Compound & System & Theory & Remark & Energy of the transition state relative to the gas-phase reactant [eV] \\
\hline
elementary step WO$_{2}$Cl$_{2}$* → WOCl$_{2}$* + O* on the Si termination of tetragonal WSi$_{2}$(112) at 18.5 nm⁻² W precoverage & surface cell area 1.24 nm² & RPBE//rev-vdW-DF2 & the barrier may be too high, as the path starts above the reactants' lowest state; the surface itself rearranges; the layer is metastable; only an estimate, as no saddle converged; further bonds break past the saddle & -5.00 \\